First-principles data

a-InGaZnO4 obtained at a quenching rate of 3 K ps⁻¹, O atom (bonded to 2 In and 2 Zn; 3.09 Å from the defect) at an O vacancy holding one H (charge -1; as H on metal; the missing O was bonded to 2 In and 1 Ga; nearest metals Ga at 1.5 Å, In at 1.8 Å, In at 2.3 Å, Zn at 3.1 Å and Zn at 3.2 Å); r²SCAN (remark: not checked against measurements; a learned potential made the glass; it may ionize in a larger cell; metals trap two of the electrons, and in HSE06 such forms are almost never as stable as charge +1; without the cell's charged background, about 0.2 eV higher per unit of positive charge; with the core hole its sign may differ); initial-state O 1s binding-energy shift (relative to its element's mean in the defect-free film): 0.01 eV; initial-state O 1s binding-energy shift (relative to the same atom without the defect): -0.35 eV
amorphous In-Ga-Zn oxide (In:Ga:Zn = 1:1:4), O atom (bonded to 1 In and 3 Zn; 3.35 Å from the defect) at an O vacancy (charge +2; the missing O was bonded to 1 In, 1 Ga and 2 Zn; nearest metals Zn at 1.7 Å, Zn at 2.1 Å, Ga at 2.3 Å, In at 2.7 Å and Zn at 3.1 Å); r²SCAN (remark: not checked against measurements; a learned potential made the glass; without the cell's charged background, about 0.2 eV higher per unit of positive charge; with the core hole its sign may differ); initial-state O 1s binding-energy shift (relative to its element's mean in the defect-free film): 0.10 eV; initial-state O 1s binding-energy shift (relative to the same atom without the defect): 0.09 eV
amorphous mixed oxide of indium, gallium and zinc in the atomic proportions 4:2:3, O atom (bonded to 1 In, 1 Ga and 2 Zn; 2.70 Å from the defect) at interstitial H (charge -1; as H on metal; nearest metals In at 1.8 Å, In at 2.2 Å, Zn at 2.4 Å, In at 2.5 Å and In at 3.1 Å); r²SCAN (remark: not checked against measurements; a learned potential made the glass; usually not the lowest form at this charge; without the cell's charged background, about 0.2 eV higher per unit of positive charge; with the core hole its sign may differ); initial-state O 1s binding-energy shift (relative to its element's mean in the defect-free film): 0.47 eV; initial-state O 1s binding-energy shift (relative to the same atom without the defect): -0.17 eV
non-crystalline In-Ga oxide of metal composition In:Ga = 1:2, O atom (bonded to 1 In and 2 Ga; 3.44 Å from the defect) at interstitial H (charge -1; as a hydroxyl; nearest metals Ga at 2.4 Å, In at 2.5 Å, In at 2.8 Å, Ga at 2.9 Å and Ga at 3.0 Å); r²SCAN (remark: not checked against measurements; a learned potential made the glass; it may ionize in a larger cell; metals trap two of the electrons, and in HSE06 such forms are almost never as stable as charge +1; without the cell's charged background, about 0.2 eV higher per unit of positive charge; with the core hole its sign may differ); initial-state O 1s binding-energy shift (relative to its element's mean in the defect-free film): -0.02 eV; initial-state O 1s binding-energy shift (relative to the same atom without the defect): 0.18 eV
amorphous mixed oxide of indium, gallium and zinc in the atomic proportions 1:3:2, O atom (bonded to 2 Ga and 1 Zn; 2.61 Å from the defect) at an O vacancy holding two H (charge +2; as one H on metal and a hydroxyl; the missing O was bonded to 1 In, 1 Ga and 2 Zn; nearest metals Ga at 1.7 Å, Zn at 2.1 Å, Zn at 2.3 Å, In at 2.8 Å and Ga at 3.5 Å); r²SCAN (remark: not checked against measurements; a learned potential made the glass; without the cell's charged background, about 0.2 eV higher per unit of positive charge; with the core hole its sign may differ); initial-state O 1s binding-energy shift (relative to its element's mean in the defect-free film): 0.12 eV; initial-state O 1s binding-energy shift (relative to the same atom without the defect): 0.35 eV
amorphous mixed oxide of indium, gallium and zinc in the atomic proportions 2:1:1, O atom (bonded to 3 In and 1 Ga; 3.09 Å from the defect) at interstitial H (charge +1; as a hydroxyl; nearest metals In at 2.6 Å, In at 2.7 Å, In at 2.7 Å, Zn at 2.8 Å and Ga at 3.2 Å); r²SCAN (remark: not checked against measurements; a learned potential made the glass; without the cell's charged background, about 0.2 eV higher per unit of positive charge; with the core hole its sign may differ); initial-state O 1s binding-energy shift (relative to its element's mean in the defect-free film): 0.39 eV; initial-state O 1s binding-energy shift (relative to the same atom without the defect): 0.30 eV
amorphous mixed oxide of indium, gallium and zinc in the atomic proportions 2:3:1, O atom (bonded to 1 In and 2 Ga; to 1 In, 2 Ga and 1 Zn without the defect; 2.12 Å from the defect) at an O vacancy (charge +2; the missing O was bonded to 1 In and 2 Ga; nearest metals In at 2.1 Å, Ga at 2.3 Å, Ga at 2.5 Å, Ga at 2.6 Å and Ga at 3.5 Å); r²SCAN (remark: not checked against measurements; a learned potential made the glass; without the cell's charged background, about 0.2 eV higher per unit of positive charge; with the core hole its sign may differ); initial-state O 1s binding-energy shift (relative to its element's mean in the defect-free film): 0.52 eV; initial-state O 1s binding-energy shift (relative to the same atom without the defect): 0.11 eV
amorphous Ga-Zn oxide (Ga:Zn = 5:1), O atom (bonded to 4 Ga; 3.92 Å from the defect) at interstitial H (charge -1; as H on metal; nearest metals Ga at 1.7 Å, Ga at 2.0 Å, Ga at 2.5 Å, Zn at 2.9 Å and Ga at 3.1 Å); r²SCAN (remark: not checked against measurements; a learned potential made the glass; usually not the lowest form at this charge; without the cell's charged background, about 0.2 eV higher per unit of positive charge; with the core hole its sign may differ); initial-state O 1s binding-energy shift (relative to its element's mean in the defect-free film): -0.27 eV; initial-state O 1s binding-energy shift (relative to the same atom without the defect): -0.14 eV
amorphous mixed oxide of indium, gallium and zinc in the atomic proportions 1:1:2, O atom (bonded to 2 In and 2 Zn; 2.59 Å from the defect) at an O vacancy holding two H (charge 0; as two H on metals; the missing O was bonded to 3 In and 1 Zn; nearest metals In at 2.1 Å, Zn at 2.3 Å, In at 2.5 Å, In at 2.6 Å and Zn at 3.4 Å); r²SCAN (remark: not checked against measurements; a learned potential made the glass; includes a lasting rearrangement of the glass; with the core hole its sign may differ); initial-state O 1s binding-energy shift (relative to its element's mean in the defect-free film): 0.34 eV; initial-state O 1s binding-energy shift (relative to the same atom without the defect): -0.06 eV
amorphous mixed oxide of indium, gallium and zinc in the atomic proportions 2:1:3, O atom (bonded to 1 In and 3 Zn; 2.92 Å from the defect) at an O vacancy holding two H (charge +2; as one H on metal and a hydroxyl; the missing O was bonded to 1 In and 2 Zn; nearest metals Zn at 1.9 Å, In at 2.2 Å, Zn at 2.4 Å, In at 3.1 Å and Zn at 3.6 Å); r²SCAN (remark: not checked against measurements; a learned potential made the glass; without the cell's charged background, about 0.2 eV higher per unit of positive charge; with the core hole its sign may differ); initial-state O 1s binding-energy shift (relative to its element's mean in the defect-free film): 0.26 eV; initial-state O 1s binding-energy shift (relative to the same atom without the defect): 0.36 eV
non-crystalline In-Ga oxide of metal composition In:Ga = 3:1, O atom (neighbours Ga at 1.89 Å (which has 4 O), In at 2.29 Å (5 O), In at 2.34 Å (5 O), In at 2.36 Å (6 O)), pristine structure from quench run 2; r²SCAN (remark: not checked against measurements; a learned potential made the glass); initial-state O 1s binding-energy shift (relative to its element's mean in the defect-free film): 0.17 eV
amorphous mixed oxide of indium, gallium and zinc in the atomic proportions 3:1:2, O atom (bonded to 3 In and 1 Zn; 3.05 Å from the defect) at an O vacancy (charge 0; the missing O was bonded to 2 In and 1 Ga; nearest metals In at 1.7 Å, In at 2.3 Å, Ga at 2.4 Å, Ga at 3.1 Å and Zn at 3.5 Å); r²SCAN (remark: not checked against measurements; a learned potential made the glass; it may ionize in a larger cell; with the core hole its sign may differ); initial-state O 1s binding-energy shift (relative to its element's mean in the defect-free film): 0.32 eV; initial-state O 1s binding-energy shift (relative to the same atom without the defect): 0.04 eV
non-crystalline Ga-Zn oxide of metal composition Ga:Zn = 1:1, O atom (bonded to 1 Ga and 2 Zn; 3.69 Å from the defect) at an O vacancy holding two H (charge +2; as one H on metal and a hydroxyl; the missing O was bonded to 2 Ga and 1 Zn; nearest metals Ga at 1.7 Å, Ga at 2.1 Å, Zn at 2.2 Å, Zn at 3.3 Å and Zn at 3.5 Å); r²SCAN (remark: not checked against measurements; a learned potential made the glass; without the cell's charged background, about 0.2 eV higher per unit of positive charge; with the core hole its sign may differ); initial-state O 1s binding-energy shift (relative to its element's mean in the defect-free film): -0.28 eV; initial-state O 1s binding-energy shift (relative to the same atom without the defect): 0.01 eV
amorphous In-Ga-Zn oxide (In:Ga:Zn = 3:2:1), O atom (bonded to 1 In, 1 Ga and 1 Zn; 3.29 Å from the defect) at an O vacancy holding one H (charge -1; as H on metal; the missing O was bonded to 3 In and 1 Ga; nearest metals Ga at 1.6 Å, In at 1.7 Å, In at 2.3 Å, In at 2.5 Å and Ga at 3.7 Å); r²SCAN (remark: not checked against measurements; a learned potential made the glass; it may ionize in a larger cell; metals trap two of the electrons, and in HSE06 such forms are almost never as stable as charge +1; without the cell's charged background, about 0.2 eV higher per unit of positive charge; with the core hole its sign may differ); initial-state O 1s binding-energy shift (relative to its element's mean in the defect-free film): -0.25 eV; initial-state O 1s binding-energy shift (relative to the same atom without the defect): -0.30 eV
amorphous mixed oxide of indium, gallium and zinc in the atomic proportions 2:2:1, O atom (neighbours Ga at 1.81 Å (which has 4 O), Ga at 1.92 Å (5 O), In at 2.18 Å (6 O)), pristine structure from quench run 1; r²SCAN (remark: not checked against measurements; a learned potential made the glass); initial-state O 1s binding-energy shift (relative to its element's mean in the defect-free film): 0.07 eV
amorphous In-Ga-Zn oxide (In:Ga:Zn = 5:1:6), O atom (bonded to 1 In and 3 Zn; 3.08 Å from the defect) at an O vacancy (charge 0; the missing O was bonded to 4 In; nearest metals In at 1.5 Å, In at 2.1 Å, In at 2.2 Å, In at 2.6 Å and Zn at 3.7 Å); r²SCAN (remark: not checked against measurements; a learned potential made the glass; with the core hole its sign may differ); initial-state O 1s binding-energy shift (relative to its element's mean in the defect-free film): 0.60 eV; initial-state O 1s binding-energy shift (relative to the same atom without the defect): 0.18 eV
amorphous In2O3, O atom (bonded to 4 In; 2.82 Å from the defect) at interstitial H (charge -1; as a hydroxyl; nearest metals In at 2.6 Å, In at 2.7 Å, In at 2.8 Å, In at 2.9 Å and In at 2.9 Å); r²SCAN (remark: not checked against measurements; a learned potential made the glass; it may ionize in a larger cell; metals trap two of the electrons, and in HSE06 such forms are almost never as stable as charge +1; includes a lasting rearrangement of the glass; without the cell's charged background, about 0.2 eV higher per unit of positive charge; with the core hole its sign may differ); initial-state O 1s binding-energy shift (relative to its element's mean in the defect-free film): 0.01 eV; initial-state O 1s binding-energy shift (relative to the same atom without the defect): 0.15 eV
amorphous mixed oxide of indium, gallium and zinc in the atomic proportions 1:3:6, O atom (bonded to 1 Ga and 2 Zn; 3.47 Å from the defect) at interstitial H (charge -1; as H on metal; nearest metals Ga at 1.6 Å, In at 2.4 Å, Zn at 2.9 Å, Ga at 2.9 Å and Ga at 3.0 Å); r²SCAN (remark: not checked against measurements; a learned potential made the glass; usually not the lowest form at this charge; without the cell's charged background, about 0.2 eV higher per unit of positive charge; with the core hole its sign may differ); initial-state O 1s binding-energy shift (relative to its element's mean in the defect-free film): -0.44 eV; initial-state O 1s binding-energy shift (relative to the same atom without the defect): -0.01 eV
amorphous form of Ga2O3, O atom (bonded to 4 Ga; to 3 Ga without the defect; 2.76 Å from the defect) at an O vacancy (charge +2; the missing O was bonded to 3 Ga; nearest metals Ga at 1.7 Å, Ga at 2.0 Å, Ga at 2.0 Å, Ga at 3.0 Å and Ga at 3.5 Å); r²SCAN (remark: not checked against measurements; a learned potential made the glass; includes a lasting rearrangement of the glass; without the cell's charged background, about 0.2 eV higher per unit of positive charge; with the core hole its sign may differ); initial-state O 1s binding-energy shift (relative to its element's mean in the defect-free film): 0.02 eV; initial-state O 1s binding-energy shift (relative to the same atom without the defect): 0.18 eV
non-crystalline In-Zn oxide of metal composition In:Zn = 1:3, O atom (bonded to 1 In and 3 Zn; 2.45 Å from the defect) at interstitial H (charge -1; as H on metal; nearest metals Zn at 1.7 Å, Zn at 1.7 Å, Zn at 2.5 Å, Zn at 2.7 Å and Zn at 2.8 Å); r²SCAN (remark: not checked against measurements; a learned potential made the glass; usually not the lowest form at this charge; without the cell's charged background, about 0.2 eV higher per unit of positive charge; with the core hole its sign may differ); initial-state O 1s binding-energy shift (relative to its element's mean in the defect-free film): -0.20 eV; initial-state O 1s binding-energy shift (relative to the same atom without the defect): -0.37 eV
amorphous mixed oxide of indium, gallium and zinc in the atomic proportions 1:2:1, O atom (bonded to 1 Ga and 3 Zn; 2.79 Å from the defect) at interstitial H (charge -1; as H on metal; nearest metals Zn at 1.7 Å, Ga at 1.9 Å, Zn at 2.6 Å, Ga at 2.9 Å and In at 3.0 Å); r²SCAN (remark: not checked against measurements; a learned potential made the glass; usually not the lowest form at this charge; includes a lasting rearrangement of the glass; without the cell's charged background, about 0.2 eV higher per unit of positive charge; with the core hole its sign may differ); initial-state O 1s binding-energy shift (relative to its element's mean in the defect-free film): -0.26 eV; initial-state O 1s binding-energy shift (relative to the same atom without the defect): 0.14 eV
amorphous mixed oxide of indium, gallium and zinc in the atomic proportions 3:1:1, O atom (neighbours Ga at 1.85 Å (which has 4 O), Ga at 1.88 Å (4 O), Zn at 1.93 Å (4 O); 2.44 Å from the defect) at interstitial H (charge -1; as H on metal; nearest metals In at 1.8 Å, Ga at 1.8 Å, In at 3.1 Å, Ga at 3.1 Å and In at 3.4 Å); r²SCAN (remark: not checked against measurements; a learned potential made the glass; usually not the lowest form at this charge; without the cell's charged background, about 0.2 eV higher per unit of positive charge; with the core hole its sign may differ); initial-state O 1s binding-energy shift (relative to its element's mean in the defect-free film): -0.11 eV; initial-state O 1s binding-energy shift (relative to the same atom without the defect): -0.93 eV
non-crystalline In-Zn oxide of metal composition In:Zn = 5:1, O atom (bonded to 3 In; 3.21 Å from the defect) at an O vacancy holding one H (charge +1; as H on metal; the missing O was bonded to 4 In; nearest metals In at 2.2 Å, In at 2.3 Å, In at 2.5 Å, In at 2.7 Å and Zn at 2.9 Å); r²SCAN (remark: not checked against measurements; a learned potential made the glass; without the cell's charged background, about 0.2 eV higher per unit of positive charge; with the core hole its sign may differ); initial-state O 1s binding-energy shift (relative to its element's mean in the defect-free film): -0.05 eV; initial-state O 1s binding-energy shift (relative to the same atom without the defect): 0.01 eV
amorphous In-Ga-Zn oxide (In:Ga:Zn = 4:1:1), O atom (bonded to 3 In and 1 Zn; 3.77 Å from the defect) at an O vacancy (charge 0; the missing O was bonded to 2 In, 1 Ga and 1 Zn; nearest metals Ga at 1.3 Å, In at 2.0 Å, In at 2.4 Å, Zn at 2.5 Å and In at 3.5 Å); r²SCAN (remark: not checked against measurements; a learned potential made the glass; with the core hole its sign may differ); initial-state O 1s binding-energy shift (relative to its element's mean in the defect-free film): 0.17 eV; initial-state O 1s binding-energy shift (relative to the same atom without the defect): 0.29 eV